Compound	Symmetry	Method	Remark	Result
KPbIO6	P312	r2SCAN	-	net moment 0.0 μB/atom
Y2AlGe3	Pnma	r2SCAN	-	bulk modulus 78 GPa
MnSi15(CN2)8N16	P1	r2SCAN	the magnetic order is undecided	largest atomic moment 2.35 μB; magnetisation 0.05 T; lead of parallel spins over the best other order 0.0 meV per magnetic atom
SrMg6Al2(10-11)	R-3m	r2SCAN+rVV10	-	work function 3.0 eV